Relaxed structures from a DFT study of an O vacancy near the interface of HfO2 on GaAs(110)

They can include metastable forms and reference structures, such as a clean host or a free molecule. Learned potentials proposed many of the starting structures, and made any amorphous part.

A periodic cell (As96Ga96H8Hf78O155, charge -1, net moment 1 μB), relaxed in HSE06:
433
Lattice="11.3358 12.0234 0 -11.3358 12.0234 0 -0.0142 0.5917 27.5038" pbc="T T T"
As -4.277 12.147 0.005
Ga -3.11 14.303 0.12
Ga 8.221 14.297 0.063
As -10.084 12.129 0.305
As 1.247 12.134 0.308
As -4.423 16.402 0.3
As 6.908 16.391 0.28
Ga -8.5 14.067 0.442
Ga 2.828 14.073 0.436
As 1.321 16.065 0.433
As 1.339 4.042 0.452
Ga -2.636 10.374 0.469
Ga 8.701 10.374 0.465
Ga -2.825 6.161 0.621
As -3.996 8.315 0.649
Ga -8.681 10.149 0.574
Ga 2.657 10.16 0.573
Ga -2.817 18.191 0.634
As 1.284 8.087 0.721
As 7.341 8.317 0.657
As 1.283 20.102 0.719
Ga 2.627 6.04 0.8
Ga 2.624 18.055 0.792
As -1.525 2.174 2.183
Ga -5.485 12.211 2.2
Ga 5.853 12.214 2.19
As -1.519 14.202 2.204
Ga 0.018 0.23 2.397
As -7.022 10.241 2.369
As 4.313 10.247 2.368
Ga 0.016 12.251 2.404
As -7.032 14.142 2.423
As 4.299 14.143 2.416
Ga -5.674 16.199 2.415
Ga 5.664 16.195 2.403
Ga -0.026 4.077 2.465
As 4.322 6.212 2.502
Ga -5.633 8.238 2.499
Ga 5.702 8.242 2.505
Ga -0.023 16.11 2.462
As 4.321 18.23 2.497
As -1.376 22.273 2.549
As -1.381 6.133 2.559
As -1.38 10.249 2.553
As -1.378 18.162 2.573
Ga -0.087 8.2 2.699
Ga -0.08 20.225 2.703
As 7.079 12.194 4.346
Ga -2.822 14.181 4.309
Ga 8.519 14.179 4.296
As 1.461 4.149 4.421
Ga -8.462 10.238 4.399
Ga 2.87 10.242 4.394
As -9.902 12.233 4.417
As -4.258 12.194 4.355
As 1.431 12.237 4.427
Ga -8.417 14.182 4.446
Ga 2.922 14.183 4.444
As -4.261 16.172 4.427
As 1.467 16.177 4.412
As 7.076 16.168 4.418
Ga -2.861 6.147 4.499
Ga 2.853 6.183 4.478
As -4.228 8.191 4.494
As 1.47 8.21 4.547
As 7.102 8.196 4.501
Ga -2.842 10.22 4.503
Ga 8.497 10.219 4.5
Ga -2.864 18.177 4.51
Ga 2.863 18.208 4.484
As 1.474 20.232 4.556
As -1.412 2.172 6.339
As -1.409 14.206 6.342
Ga 0.02 0.179 6.433
Ga 0.027 4.161 6.413
As -7.079 10.2 6.428
As 4.249 10.209 6.424
Ga -5.65 12.192 6.376
Ga 5.691 12.194 6.37
Ga 0.03 16.197 6.401
Ga 5.685 16.186 6.448
As -1.396 6.171 6.459
As 4.27 6.176 6.476
Ga -5.66 8.195 6.474
Ga 0.012 8.189 6.516
Ga 5.663 8.2 6.477
As -1.391 10.2 6.483
Ga 0.019 12.213 6.451
As -7.068 14.186 6.48
As 4.271 14.188 6.476
Ga -5.658 16.187 6.451
As -1.4 18.201 6.47
As 4.279 18.2 6.488
Ga 0.021 20.211 6.532
As -1.392 22.216 6.482
As 1.442 4.17 8.417
Ga -8.497 10.195 8.445
Ga 2.825 10.214 8.434
As -4.224 12.184 8.367
As 7.114 12.178 8.364
Ga -2.823 14.204 8.357
Ga 8.518 14.196 8.363
As 1.452 16.209 8.392
Ga -2.823 6.169 8.452
Ga 2.845 6.176 8.474
As -4.227 8.191 8.463
As 1.44 8.181 8.495
As 7.085 8.197 8.471
Ga -2.796 10.187 8.494
Ga 8.539 10.177 8.495
As -9.93 12.184 8.462
As 1.399 12.209 8.493
Ga -8.499 14.173 8.476
Ga 2.845 14.188 8.476
As -4.249 16.2 8.455
As 7.091 16.192 8.454
Ga -2.831 18.208 8.465
Ga 2.874 18.204 8.508
As 1.445 20.194 8.521
Ga -5.659 12.177 10.349
Ga 5.675 12.186 10.343
As -1.386 14.238 10.35
As -1.375 2.178 10.353
Ga 0.046 4.171 10.415
As -1.407 6.16 10.447
Ga -5.665 8.213 10.448
As 4.193 10.218 10.45
Ga -5.711 16.185 10.444
Ga 0.049 16.227 10.377
As 4.253 6.192 10.479
Ga 0.029 8.141 10.497
Ga 5.631 8.227 10.452
As -7.113 10.192 10.457
As -1.347 10.168 10.501
Ga 0.007 12.222 10.548
As -7.098 14.167 10.483
As 4.243 14.176 10.482
Ga 5.652 16.186 10.464
As -1.426 18.195 10.467
As 4.277 18.216 10.53
Ga 0.046 20.158 10.542
As -1.369 22.162 10.51
Ga 0.009 24.201 10.495
As -4.061 12.18 12.218
As 7.257 12.161 12.214
Ga -2.874 14.313 12.273
Ga 8.525 14.25 12.318
As 1.522 16.198 12.33
As 1.503 4.147 12.405
Ga -2.938 6.199 12.361
Ga -2.98 18.228 12.377
As 1.443 8.121 12.513
As -4.3 8.217 12.459
As 6.964 8.2 12.475
Ga -2.765 10.116 12.495
Ga 8.528 10.085 12.506
Ga -8.568 10.173 12.477
Ga 2.719 10.218 12.457
As -9.939 12.187 12.525
As -4.363 16.224 12.477
As 7.061 16.188 12.462
Ga 2.927 6.141 12.553
As 1.357 12.245 12.634
Ga -8.426 14.124 12.581
Ga 2.909 14.165 12.579
As 1.457 20.12 12.572
Ga 2.983 18.16 12.659
Ga 5.633 12.102 13.929
Ga -5.657 12.076 13.955
Ga -0.091 4.355 14.204
As -1.329 14.37 14.199
Ga 0 16.524 14.16
As -1.303 2.192 14.259
As -1.622 6.232 14.397
Ga -0.133 8.197 14.382
As -7.184 10.22 14.424
As 4.088 10.243 14.395
As -1.671 18.25 14.407
Ga -0.169 20.206 14.419
Ga -5.691 8.242 14.509
Ga 5.528 8.251 14.509
Ga -0.061 24.113 14.521
Ga -0.204 12.254 14.636
As -7.016 14.047 14.576
As 4.334 14.1 14.556
Ga -5.714 16.163 14.584
Ga 5.721 16.177 14.553
As -1.548 22.193 14.62
As 4.123 6.176 14.706
As -1.506 10.192 14.666
As 4.31 18.197 14.757
H -2.353 14.42 15.313
H 9.07 14.251 15.41
O 1.15 17.097 15.443
O -4.843 11.68 15.611
O 6.361 11.696 15.618
H 6.487 8.374 15.737
H -4.704 8.451 15.704
O 0.831 4.703 15.85
O -4.353 16.174 15.975
O 7.044 16.156 16
O -10.712 12.265 16.209
O 0.475 7.993 16.275
O 0.388 20.058 16.307
O 0.062 12.797 16.516
Hf 4.339 11.95 16.63
Hf -3.048 5.694 16.716
Hf 1.747 6.366 16.716
Hf -6.987 11.94 16.659
Hf -3.022 17.665 16.742
Hf 1.556 18.301 16.844
O -2.063 4.022 17.2
O -2.675 7.961 17.191
O -2.685 19.927 17.211
Hf -1.09 9.109 17.31
O -2.305 15.856 17.311
Hf -1.117 21.127 17.317
O -4.829 6.36 17.446
Hf -4.118 11.621 17.404
Hf 7.224 11.677 17.378
O 3.023 13.261 17.427
O -4.822 18.337 17.447
Hf -0.14 3.884 17.51
O 2.707 10.785 17.506
O -5.448 13.25 17.467
O 5.699 13.219 17.536
O -8.173 13.265 17.546
O 8.277 13.35 17.529
O 3.253 7.503 17.616
O -8.544 10.799 17.554
Hf 6.907 14.824 17.615
O 3.226 19.532 17.649
O 2.924 4.939 17.668
Hf -0.937 14.4 17.673
Hf -4.375 14.908 17.658
O 2.866 16.968 17.734
O -5.932 10.532 17.8
O 5.316 10.498 17.775
O -2.355 10.676 17.81
O 8.967 10.68 17.76
O -2.781 13.353 17.753
O 5.06 15.845 17.854
O -6.201 15.85 17.911
Hf -10.083 12.302 18.003
Hf 4.624 17.977 18.027
O 1.198 2.556 18.13
O 0.395 5.749 18.108
Hf 4.666 5.938 18.102
Hf 1.289 12.248 18.064
O 0.212 17.596 18.058
O 1.07 14.538 18.217
Hf 3.231 15.061 18.388
Hf -7.635 9.322 18.507
Hf 3.724 9.353 18.489
Hf -8.033 15.046 18.474
O -2.582 6.053 18.721
O 0.063 10.493 18.664
O -2.615 17.995 18.741
O -0.004 22.522 18.695
Hf -3.921 7.614 18.931
Hf -3.914 19.602 18.943
O -0.646 8.033 19.016
O -0.689 20.015 19.049
O -0.434 1.063 19.104
O -0.504 13.006 19.151
O 5.267 7.744 19.255
O -6.06 7.781 19.256
O -4.076 11.815 19.509
O 7.307 11.777 19.473
Hf 9.469 11.81 19.477
Hf -2.008 11.751 19.588
O 7.235 15.267 19.608
O -4.165 15.276 19.699
O -0.912 15.517 19.686
Hf -0.784 18.018 19.658
Hf -0.79 6.067 19.756
O 2.164 9.128 19.878
O 7.671 9.245 19.913
O -3.646 9.303 19.901
O 2.142 21.141 19.878
O 2.254 3.815 20.047
O -9.341 12.784 20.005
O 1.966 12.75 19.982
O -6.443 17.263 20.046
O 4.948 17.276 19.988
O -6.942 14.201 20.115
O 4.38 14.205 20.058
O 2.273 15.79 20.061
O -7.117 10.366 20.247
O 4.24 10.375 20.226
Hf 0.665 2.446 20.436
Hf 0.182 9.24 20.363
Hf 0.737 14.468 20.441
Hf 0.15 21.252 20.373
Hf 6.329 10.529 20.64
Hf -5.057 10.507 20.67
Hf -2.376 3.359 20.82
O -4.075 6.838 20.821
O -4.092 18.823 20.835
O 8.95 13.261 20.941
Hf 5.624 15.511 20.947
O -2.389 13.305 20.985
Hf -2.535 15.444 20.95
O 0.707 6.401 21.103
O -1.209 10.651 21.081
Hf -5.771 15.504 21.053
O 0.686 18.397 21.057
O -1.227 22.688 21.061
O -1.908 5.291 21.209
Hf 3.526 12.66 21.242
O -1.926 17.342 21.235
Hf 5.263 6.842 21.291
Hf -7.856 12.649 21.282
Hf 5.27 18.847 21.259
O 3.299 19.108 21.446
O 3.296 7.096 21.475
Hf 2.293 5.149 21.593
O -1.253 8.062 21.634
O -5.905 12.117 21.649
O 5.445 12.13 21.621
Hf 2.299 17.191 21.569
O -1.261 20.099 21.659
Hf -8.21 9.183 21.753
Hf 3.135 9.195 21.753
O -6.039 8.841 21.898
O 5.293 8.846 21.905
O 0.231 1.272 22.117
O 0.181 13.328 22.087
O 0.921 15.733 22.127
O 7.258 16.369 22.104
O 0.952 3.699 22.16
O 1.145 8.961 22.235
O 4.154 16.314 22.231
O -4.092 16.362 22.16
O 1.141 20.966 22.234
O -7.21 16.298 22.308
O 7.523 10.846 22.366
O -3.793 10.859 22.363
Hf -3.154 6.248 22.567
O -8.268 11.071 22.591
O 3.08 11.095 22.562
O 2.907 13.914 22.595
Hf -3.155 18.298 22.599
Hf -2.127 9.584 22.72
O -8.393 13.896 22.682
O 5.96 14.354 22.701
Hf -2.129 21.631 22.714
O -1.98 2.993 22.806
Hf 9.712 12.936 22.816
O -5.378 14.345 22.768
Hf -1.647 12.932 22.868
O -1.998 15.026 22.873
Hf 0.214 19.284 23.045
Hf 0.232 7.269 23.062
O -5.443 6.517 23.178
O -5.442 18.543 23.2
O -3.573 8.27 23.32
O -3.574 20.302 23.33
O 1.812 5.93 23.415
Hf -5.056 12.274 23.432
Hf 6.286 12.288 23.409
O 1.804 17.939 23.384
O -1.329 6.076 23.595
O -1.334 18.097 23.621
Hf 0.979 14.442 23.746
Hf 0.985 2.408 23.76
O -1.29 11.15 23.791
O -1.292 23.18 23.782
Hf -5.506 8.652 23.916
Hf 5.833 8.681 23.922
Hf 4.254 15.083 23.943
Hf 7.625 15.216 23.935
O -7.792 8.837 23.955
O 3.541 8.884 23.962
O 7.946 13.177 24.012
Hf -7.096 15.058 24.033
Hf -3.713 15.207 24.041
O -3.395 13.164 24.063
O -1.076 8.612 24.164
O -1.079 20.638 24.162
O -5.778 10.601 24.324
O 5.561 10.626 24.332
O -3.501 5.329 24.464
O -6.704 12.974 24.548
O 4.611 12.994 24.477
O -3.5 17.356 24.501
O -0.6 1.453 24.612
Hf -7.895 11.388 24.576
Hf 3.443 11.391 24.553
O -0.597 13.477 24.612
O -9.598 12.43 24.704
O 1.736 12.437 24.677
O 4.028 5.044 24.841
O 2.453 15.254 24.833
O 4.029 17.075 24.789
O 2.434 3.231 24.887
O 0.199 4.255 24.912
O 0.206 16.261 24.895
O 5.957 15.571 24.985
O -5.381 15.577 25.052
O 0.88 7.301 25.18
Hf -5.498 17.721 25.209
Hf 5.845 17.702 25.182
O 0.88 19.309 25.163
Hf 2.041 5.263 25.303
O 0.953 9.879 25.343
Hf 2.05 17.281 25.279
O 0.955 21.896 25.341
Hf -1.51 5.105 25.358
Hf -0.022 11.678 25.394
Hf -1.494 17.128 25.379
Hf -0.033 23.705 25.386
O -5.612 7.617 25.561
O 5.71 7.641 25.565
Hf 2.549 8.56 25.674
Hf 2.545 20.567 25.664
O -2.502 3.391 25.77
O -2.49 15.414 25.813
Hf -0.606 8.583 26.071
Hf -0.605 20.609 26.061
O -7.92 10.31 26.322
O 3.411 10.334 26.32
O 3.109 6.796 26.433
O 3.108 18.802 26.422
O -1.6 6.793 26.562
O -1.33 10.441 26.593
O -1.593 18.817 26.573
O -1.333 22.461 26.588
H -7.431 14.629 26.81
H 3.886 14.639 26.798
H -4.911 8.845 26.959
H 6.426 8.84 26.967
As 7.041 12.73 27.493

A periodic cell (As96Ga96H8Hf78O155, charge -2), relaxed in HSE06:
433
Lattice="11.3358 12.0234 0 -11.3358 12.0234 0 -0.0142 0.5917 27.5038" pbc="T T T"
As -4.286 12.134 0.008
Ga -3.136 14.298 0.1
Ga 8.214 14.296 0.056
As -10.077 12.123 0.325
As 1.245 12.128 0.301
As -4.443 16.401 0.284
As 6.899 16.388 0.274
Ga 2.834 14.062 0.435
As 1.337 16.058 0.444
As 1.355 4.034 0.451
Ga -2.637 10.367 0.471
Ga 8.693 10.368 0.482
Ga -8.49 14.06 0.454
Ga -2.826 6.147 0.615
Ga -8.674 10.145 0.59
Ga 2.652 10.152 0.568
Ga -2.829 18.179 0.639
As 1.278 8.081 0.717
As -3.991 8.307 0.65
As 7.334 8.309 0.651
As 1.296 20.095 0.74
Ga 2.628 6.038 0.8
Ga 2.636 18.048 0.801
As -1.524 2.173 2.176
Ga -5.48 12.208 2.208
Ga 5.856 12.21 2.194
As -1.526 14.199 2.189
Ga 0.016 0.23 2.408
As -7.015 10.238 2.379
As 4.31 10.244 2.365
Ga 0.016 12.252 2.399
As -7.026 14.139 2.434
As 4.303 14.139 2.414
Ga -5.675 16.199 2.411
Ga 5.67 16.191 2.402
Ga -0.02 4.073 2.454
As 4.321 6.212 2.505
Ga -5.625 8.235 2.503
Ga 5.7 8.241 2.502
Ga -0.026 16.104 2.459
As 4.331 18.228 2.503
As -1.377 6.129 2.552
As -1.376 10.247 2.553
As -1.38 18.159 2.57
As -1.379 22.272 2.559
Ga -0.084 8.196 2.701
Ga -0.084 20.223 2.709
As 7.081 12.195 4.349
Ga -2.817 14.182 4.302
Ga 8.524 14.179 4.292
As 1.466 4.15 4.411
Ga -8.46 10.238 4.404
Ga 2.872 10.241 4.397
As -9.899 12.234 4.423
As -4.249 12.192 4.357
As 1.432 12.238 4.423
Ga 2.923 14.183 4.441
As -4.257 16.173 4.42
As 1.467 16.177 4.406
As 7.082 16.168 4.414
Ga -2.854 6.146 4.497
Ga 2.857 6.183 4.487
As -4.219 8.191 4.494
As 7.104 8.196 4.495
Ga -2.832 10.219 4.507
Ga 8.497 10.22 4.506
Ga -8.413 14.182 4.453
Ga -2.862 18.177 4.508
Ga 2.863 18.208 4.482
As 1.472 8.209 4.552
As 1.474 20.232 4.558
As -1.408 2.178 6.332
As -1.406 14.206 6.336
Ga 0.023 0.185 6.439
Ga 0.034 4.166 6.402
As -7.074 10.203 6.428
As 4.253 10.209 6.427
Ga -5.641 12.193 6.377
Ga 5.692 12.197 6.373
Ga -5.651 16.191 6.447
Ga 0.032 16.198 6.396
Ga 5.69 16.189 6.443
As -1.39 6.174 6.458
As 4.276 6.18 6.487
Ga -5.654 8.199 6.472
Ga 0.023 8.189 6.53
Ga 5.669 8.201 6.472
As -1.383 10.199 6.487
Ga 0.025 12.213 6.452
As -7.058 14.189 6.48
As 4.275 14.191 6.471
As -1.397 18.204 6.465
As 4.284 18.204 6.48
Ga 0.021 20.216 6.532
As -1.39 22.221 6.483
As 1.457 4.181 8.392
Ga -8.494 10.207 8.444
Ga 2.838 10.212 8.45
As -4.215 12.182 8.368
As 7.114 12.187 8.365
Ga -2.819 14.204 8.353
Ga 8.521 14.204 8.357
As -4.244 16.203 8.45
As 1.46 16.211 8.379
As 7.095 16.2 8.446
Ga -2.814 6.178 8.457
Ga 2.865 6.183 8.503
As -4.225 8.197 8.459
As 1.449 8.183 8.514
As 7.089 8.203 8.463
Ga -2.783 10.186 8.502
Ga 8.539 10.187 8.492
As -9.921 12.199 8.462
As 1.41 12.205 8.488
Ga -8.487 14.184 8.476
Ga 2.849 14.188 8.473
Ga -2.829 18.212 8.459
Ga 2.876 18.21 8.496
As 1.45 20.204 8.512
As -1.362 2.202 10.334
Ga -5.656 12.187 10.348
As -1.36 14.226 10.329
Ga 0.07 4.191 10.389
Ga -5.673 8.227 10.438
Ga 5.632 8.227 10.443
Ga 5.682 12.193 10.354
Ga -5.71 16.199 10.44
Ga 0.057 16.226 10.362
As -1.409 18.2 10.448
As -1.4 6.168 10.45
As 4.25 6.202 10.529
Ga 0.056 8.137 10.537
As -7.119 10.207 10.458
As -1.337 10.16 10.511
As 4.199 10.223 10.472
Ga 0.025 12.207 10.547
As -7.092 14.176 10.483
As 4.242 14.181 10.48
Ga 5.649 16.192 10.452
As 4.273 18.226 10.513
Ga 0.044 20.176 10.526
As -1.355 22.188 10.491
Ga 0.02 24.227 10.498
As -4.061 12.184 12.216
As 7.279 12.195 12.214
Ga -2.845 14.3 12.246
Ga 8.558 14.287 12.312
As 1.52 16.2 12.314
As 1.517 4.169 12.363
Ga -2.95 6.206 12.358
As -4.309 8.228 12.441
As 7.011 8.225 12.429
As -4.313 16.213 12.436
As 7.048 16.199 12.444
Ga -2.962 18.236 12.354
Ga -2.768 10.122 12.5
Ga 8.549 10.114 12.482
Ga -8.582 10.197 12.481
Ga 2.737 10.204 12.507
As -9.951 12.211 12.547
As 1.455 8.111 12.572
As 1.368 12.236 12.639
Ga -8.433 14.152 12.58
Ga 2.908 14.164 12.581
Ga 2.956 18.182 12.626
As 1.439 20.145 12.559
Ga 2.966 6.137 12.675
Ga 5.65 12.118 13.927
Ga -5.667 12.104 13.95
Ga -0.008 16.531 14.14
As -1.25 2.277 14.243
Ga -0.021 4.45 14.211
As -1.321 14.374 14.189
As -1.661 6.237 14.396
Ga -0.158 8.183 14.422
As -7.188 10.242 14.42
As 4.153 10.236 14.419
As -1.673 18.261 14.397
Ga -0.187 20.229 14.409
Ga -5.713 8.251 14.483
Ga 5.653 8.257 14.495
Ga -5.651 16.184 14.532
Ga 5.666 16.222 14.514
Ga -0.104 24.144 14.542
Ga -0.211 12.249 14.627
As -7 14.083 14.564
As 4.332 14.111 14.555
As -1.574 22.212 14.62
As -1.524 10.203 14.665
As 4.251 18.233 14.722
As 4.312 6.191 14.759
H -2.359 14.44 15.289
H 9.044 14.373 15.32
O 1.155 5.143 15.428
O 1.155 17.098 15.415
O -4.868 11.698 15.612
O 6.403 11.708 15.616
H -4.71 8.432 15.669
H 6.633 8.465 15.696
O 6.947 16.274 15.944
O -4.335 16.164 15.967
O 0.378 8.034 16.318
O -10.799 12.231 16.261
O 0.386 20.074 16.301
O 0.068 12.787 16.507
Hf -3.096 5.768 16.707
Hf -7.008 11.96 16.662
Hf 4.398 11.969 16.657
Hf -3.021 17.663 16.736
Hf 1.551 18.309 16.809
Hf 1.499 6.265 16.892
O -2.722 8.023 17.205
O -2.675 19.932 17.207
O -2.424 4.021 17.342
Hf -1.104 9.129 17.323
Hf 7.315 11.789 17.337
O -2.285 15.869 17.301
Hf -1.098 21.123 17.336
Hf -4.13 11.645 17.399
O 8.464 13.471 17.409
O -4.815 18.348 17.439
O -4.873 6.424 17.456
O 2.717 10.801 17.486
O -5.497 13.246 17.479
O -8.255 13.282 17.501
O 3.071 13.264 17.473
O 5.824 13.291 17.495
O -8.557 10.806 17.565
Hf -0.963 14.386 17.648
Hf -4.441 14.92 17.636
Hf 6.929 14.99 17.624
O 3.214 19.554 17.649
O 2.862 4.952 17.727
O 3.211 7.51 17.653
O -2.824 13.376 17.706
O 2.847 16.992 17.724
O -5.949 10.539 17.809
O 5.348 10.553 17.815
O -2.369 10.714 17.817
O 8.989 10.708 17.756
O 5.044 15.895 17.847
O -6.27 15.838 17.875
Hf -1.164 2.646 18.017
Hf 4.619 5.967 18.01
Hf -10.09 12.278 18.028
O 0.2 17.589 18.01
O 0.153 5.478 18.078
Hf 1.296 12.25 18.056
Hf 4.595 18.004 18.051
O 1.065 14.52 18.209
O 1.041 2.473 18.317
Hf -8.178 15.083 18.421
Hf 3.211 15.087 18.388
Hf -7.642 9.333 18.524
Hf 3.701 9.343 18.463
O -2.626 6.122 18.721
O 0.051 10.485 18.672
O -2.635 17.988 18.741
O -0.019 22.41 18.756
Hf -3.941 7.661 18.939
Hf -3.903 19.627 18.915
O -0.633 8 19.015
O 10.743 12.921 19.035
O -0.535 13.003 19.135
O -0.738 19.952 19.058
O 5.288 7.793 19.227
O -6.088 7.828 19.285
O 7.315 11.832 19.435
O -4.093 11.828 19.506
Hf 9.393 11.604 19.62
Hf -2.022 11.737 19.602
Hf -0.795 17.952 19.628
Hf -0.818 6.016 19.677
O -4.195 15.269 19.672
O 7.055 15.317 19.652
O -0.932 15.52 19.673
O 2.151 9.121 19.866
O -3.629 9.332 19.943
O 7.722 9.321 19.85
O 2.15 21.103 19.907
O 1.926 12.735 19.992
O 2.225 15.814 20.049
O -6.425 17.289 19.997
O 4.846 17.304 20.02
O 2.252 3.811 20.092
O -9.411 12.678 20.056
O -7.016 14.196 20.079
O 4.317 14.221 20.056
O 4.199 10.388 20.213
O -7.15 10.415 20.264
Hf 0.171 9.219 20.362
Hf 0.71 14.464 20.433
Hf 0.159 21.124 20.4
Hf 0.781 2.433 20.55
Hf 6.286 10.531 20.569
Hf -2.469 3.258 20.727
Hf -5.074 10.525 20.67
O -4.108 6.848 20.817
O -4.074 18.892 20.826
Hf -2.573 15.44 20.936
O 8.963 13.16 21.018
O -2.409 13.304 20.983
Hf -5.825 15.507 20.983
Hf 5.538 15.523 20.996
O 0.662 18.441 21.034
O -1.974 5.208 21.119
O 0.669 6.399 21.077
O -1.213 10.641 21.087
O -1.167 22.57 21.147
Hf 5.271 6.851 21.239
Hf 3.498 12.656 21.231
O -1.932 17.324 21.229
Hf -7.856 12.621 21.265
Hf 5.245 18.878 21.268
O 3.299 7.102 21.457
O 3.277 19.119 21.499
Hf 2.276 5.195 21.593
O -1.275 8.056 21.633
O -5.903 12.135 21.646
O 5.44 12.136 21.565
Hf 2.275 17.208 21.566
Hf 3.126 9.197 21.733
O -1.321 20.04 21.734
Hf -8.227 9.191 21.785
O -6.058 8.867 21.906
O 5.289 8.865 21.87
O 0.152 13.33 22.083
O 0.896 15.735 22.119
O -4.119 16.383 22.118
O 7.183 16.377 22.125
O 0.212 1.287 22.174
O 0.986 3.7 22.212
O 1.137 8.953 22.226
O 7.501 10.823 22.317
O -7.227 16.309 22.272
O 4.073 16.306 22.279
O 1.133 20.94 22.277
O -3.805 10.872 22.365
Hf -3.157 6.193 22.511
O -8.268 11.075 22.621
O 3.074 11.093 22.555
O 2.881 13.898 22.601
Hf -3.144 18.317 22.574
Hf -2.155 9.572 22.712
O -8.402 13.88 22.666
O 5.918 14.341 22.709
O -5.392 14.363 22.737
O -2.009 2.982 22.826
Hf -2.141 21.623 22.77
Hf -1.674 12.93 22.869
Hf 9.691 12.971 22.901
O -2.026 15.027 22.858
Hf 0.202 7.27 23.046
Hf 0.19 19.271 23.082
O -5.493 6.529 23.186
O -5.461 18.559 23.167
O -3.592 8.255 23.302
O 1.796 5.952 23.408
Hf -5.068 12.286 23.434
Hf 6.267 12.273 23.37
O 1.764 17.918 23.391
O -3.589 20.302 23.368
O -1.335 6.038 23.547
O -1.347 18.073 23.634
Hf 0.956 14.443 23.737
Hf 0.982 2.404 23.82
O -1.314 11.144 23.791
O 10.007 11.165 23.843
Hf -5.505 8.654 23.922
Hf 5.812 8.678 23.895
O 3.522 8.882 23.946
Hf 7.594 15.218 23.923
O -7.793 8.838 23.974
O 7.897 13.169 24.036
Hf -7.106 15.073 23.987
Hf 4.222 15.067 23.978
Hf -3.749 15.227 24
O -3.417 13.181 24.062
O -1.1 8.598 24.161
O -1.085 20.627 24.21
O -5.782 10.611 24.331
O 5.546 10.624 24.308
O -3.516 5.331 24.447
Hf 3.429 11.384 24.545
O -6.709 12.992 24.543
O 4.599 12.98 24.475
O -3.525 17.36 24.477
Hf -7.891 11.401 24.595
O -0.615 13.473 24.606
O -0.599 1.459 24.692
O -9.603 12.432 24.728
O 1.717 12.423 24.671
O 4.009 5.066 24.792
O 2.419 15.243 24.848
O 4.002 17.066 24.819
O 2.45 3.231 24.906
O 0.198 4.248 24.919
O 0.18 16.254 24.916
O -5.41 15.588 25.032
O 5.933 15.575 24.992
O 0.861 7.294 25.179
Hf -5.517 17.735 25.173
Hf 5.826 17.707 25.167
O 0.879 19.299 25.188
Hf -1.53 5.098 25.328
Hf 2.034 5.268 25.297
O 0.936 9.868 25.335
Hf 2.028 17.279 25.293
Hf -0.04 11.67 25.383
Hf -1.525 17.114 25.385
O 0.951 21.888 25.367
Hf -0.036 23.694 25.426
O 5.68 7.648 25.546
O -5.609 7.62 25.569
Hf 2.536 8.554 25.659
Hf 2.546 20.57 25.678
O -2.518 3.395 25.766
O -2.528 15.407 25.797
Hf -0.619 8.572 26.065
Hf -0.602 20.594 26.103
O -7.918 10.313 26.338
O 3.399 10.323 26.312
O 3.098 6.793 26.426
O 3.106 18.804 26.434
O -1.611 6.774 26.545
O -1.338 10.434 26.592
O -1.598 18.8 26.587
O -1.326 22.448 26.627
H -7.421 14.607 26.827
H 3.888 14.624 26.791
H -4.908 8.842 26.961
H 6.426 8.835 26.956
As 7.039 12.725 27.498
